Simulation summary

According to r2SCAN+rVV10, a free-standing (10-10) film of 6 cation layers cut from wurtzite (P63mc) GaN (2×1 cell, with 3 HF taken up on each face per 33 Å² cell) (remark: not checked against measurements) has an effective coordination number in cation layer 1 (counted from the surface, mean of both faces) of 4.0, an effective coordination number in cation layer 2 (counted from the surface, mean of both faces) of 4.0 and an effective coordination number in cation layer 3 (counted from the surface, mean of both faces) of 4.0. At the r2SCAN+rVV10 level, an unsupported 5-cation-layer (010) slab cleaved from ferroelectric o-HfO₂ (Pca21) (polar axis c, bare) (remark: not checked against measurements; it may have no barrier to the lower form; only metastable) shows an effective coordination number in cation layer 1 (counted from the face with the higher vacuum level) of 5.4, an effective coordination number in cation layer 2 (counted from the face with the higher vacuum level) of 6.8, an effective coordination number in cation layer 3 (counted from the face with the higher vacuum level) of 6.2, an effective coordination number in cation layer 4 (counted from the face with the higher vacuum level) of 6.4 and an effective coordination number in cation layer 5 (counted from the face with the higher vacuum level) of 5.0. According to r2SCAN+rVV10, a free-standing (101) film of 8 cation layers cut from polar orthorhombic (Pca21) ZrO2 (polar axis c, with 3 × (O added as a peroxide) on each face per 37 Å² cell) (remark: not checked against measurements) has an effective coordination number in cation layer 1 (counted from the polarization's positive face) of 6.6, an effective coordination number in cation layer 2 (counted from the polarization's positive face) of 7.1, an effective coordination number in cation layer 3 (counted from the polarization's positive face) of 6.4, an effective coordination number in cation layer 4 (counted from the polarization's positive face) of 6.1, an effective coordination number in cation layer 5 (counted from the polarization's positive face) of 6.3 and an effective coordination number in cation layer 6 (counted from the polarization's positive face) of 6.7. According to r2SCAN+rVV10, an unsupported 3-cation-layer Hf₀.₅Zr₀.₅O₂ (100) slab cleaved from the tetragonal P42/nmc phase (indexed on a 3.6 × 3.6 × 5.2 Å cell, Hf and Zr in alternate planes, bare) (remark: not checked against measurements; the film left that phase as it relaxed, and what it became depends on the search) has an effective coordination number in cation layer 1 (counted from the face with the higher vacuum level) of 5.1, an effective coordination number in cation layer 2 (counted from the face with the higher vacuum level) of 5.8 and an effective coordination number in cation layer 3 (counted from the face with the higher vacuum level) of 5.0. At the r2SCAN+rVV10 level, a free-standing (0001)-cut membrane of corundum-structured Al₂O₃ (R-3c) comprising 8 cationic layers (indexed on a 4.8 × 4.8 × 13.0 Å cell, with 1 HCl taken up on each face per 20 Å² cell) (remark: not checked against measurements) shows an effective coordination number in cation layer 1 (counted from the surface, mean of both faces) of 4.8, an effective coordination number in cation layer 2 (counted from the surface, mean of both faces) of 5.8, an effective coordination number in cation layer 3 (counted from the surface, mean of both faces) of 5.8 and an effective coordination number in cation layer 4 (counted from the surface, mean of both faces) of 5.8. According to r2SCAN+rVV10, a freestanding 6-cation-layer (001) slab cleaved from bulk C2/m β-Ga₂O₃ (indexed on a 12.2 × 3.0 × 5.8 Å cell, 2×1 cell, with 1 H2O taken up on each face per 37 Å² cell) (remark: not checked against measurements) has an effective coordination number in cation layer 1 (counted from the surface, mean of both faces) of 4.8, an effective coordination number in cation layer 2 (counted from the surface, mean of both faces) of 4.9 and an effective coordination number in cation layer 3 (counted from the surface, mean of both faces) of 4.9.